Calculated properties

An In atom (bonded to 5 O at 2.05 to 2.38 Å) in a-InGaZnO4 (low density, 5.24 g/cc) (quenched structure 2, no defects) was studied in HSE06 on r2SCAN geometries (remark: such values missed their lab check, which had only other elements; a learned potential made the glass), where its quadrupole coupling C_Q of ¹¹⁵In equals -241 MHz.